Fe4AlGeO8 (P21), (100) surface by r2SCAN (remark: may be polar) → surface formation energy 1.03 J m⁻²
In2BaTe4 (Cccm, No. 66) by r2SCAN+rVV10 → ρ 5.49 g/cm^3, energy relative to the most stable decomposition products -55 meV per atom, cohesive energy of the solid 3.44 eV per atom
Cu4SrO3 (Cm, No. 8) by r2SCAN → ΔH_f -1.11 eV per atom
ReYNSeF2 (R-3m, No. 166) by r2SCAN+rVV10 → cell volume per atom 17.3 Å³/atom
ordered Ba0.25Sr0.75AgBi (C2/m, No. 12) by r2SCAN with spin-orbit coupling → E_inv (r2SCAN, negative for inverted bands) -0.46 eV
NbZrMnN2 (P4/nmm, No. 129) by r2SCAN → cell volume per atom 12.0 Å³/atom
Al16Co2Fe2Nb3Mg (P4/mmm, No. 123) by r2SCAN → ΔH_f -0.33 eV per atom
IrNiMnScY (P21/c, No. 14), spin-paired calculation by r2SCAN → cell volume per atom 17.4 Å³/atom
Al2CoSe4 (P21/c, No. 14) by r2SCAN+rVV10 → ΔH_f -0.79 eV per atom
W5AuBi (P4mm) by r2SCAN → magnetization M 0.00 Bohr magnetons per atom
calcium metaborate (P21, No. 4) by r2SCAN → ρ 3.32 g/cm^3, energy relative to the most stable decomposition products 43 meV per atom, cohesive energy of the solid 6.58 eV per atom [experiment: CaB2O4 (calciborite, Pccn): density = 2.88 g/cm³]
ordered Mg0.25Zn0.75Ni (I4/mmm, No. 139) by HSE06 → Heyd–Scuseria–Ernzerhof (HSE06) bulk modulus B 136 GPa, shear modulus calculated with the HSE06 hybrid functional 67 GPa, Young's modulus calculated with HSE06 172 GPa